Simulation summary

| formula | case | functional | remark | result |
|---|---|---|---|---|
| F on O's site in amorphous InGaZnO4 of low density (5.53 g/cm³) | charge -1, as a fluoride ion, with two electrons trapped near it, with F bonded to Zn at 2.07 Å, In at 2.14 Å, In at 2.60 Å | r²SCAN | a learned potential made the glass; in a larger cell the conduction band may take its electrons | highest harmonic frequency from a partial Hessian of the defect atoms only 398 cm^-1; Bader charge q_Bader of that F -0.80 e |
| fluorine substituting for oxygen in amorphous indium gallium zinc oxide (In:Ga:Zn = 1:1:4) | charge +1, as a fluoride ion, with F bonded to Ga at 1.88 Å, Ga at 2.00 Å, Zn at 2.49 Å | r²SCAN | a learned potential made the glass | highest harmonic frequency from a partial Hessian of the defect atoms only 463 cm^-1; Bader charge q_Bader of that F -0.79 e |
| F interstitial in amorphous In-Ga-Zn-O (In:Ga:Zn = 5:1:6) | -1 charge state, F as fluoride coordinated to Zn (1.99 Å) and In (2.06 Å) | r²SCAN | a learned potential made the glass | highest harmonic frequency from a partial Hessian of the defect atoms only 462 cm^-1; Bader charge q_Bader of that F -0.78 e |
| interstitial chlorine in amorphous indium zinc oxide (In:Zn = 1:3) | charge -1, as a chloride ion, with Cl bonded to Zn at 2.26 Å, Zn at 2.62 Å, Zn at 2.79 Å, In at 2.83 Å | r²SCAN | a learned potential made the glass | highest harmonic frequency from a partial Hessian of the defect atoms only 293 cm^-1; Bader charge q_Bader of that Cl -0.68 e |